DFT-r2SCAN predicts that Cs3O4F (I4/mmm) (on the lattice of Rb3O4F) (remark: without LO-TO splitting) has a highest phonon wavenumber at q = 0 (without LO–TO splitting) of 1227 cm⁻¹.
DFT-r2SCAN gives CuHg2GaTe4 (Cm) a mean bond length between the Ga site and its 4 nearest neighbours of 2.705 Å.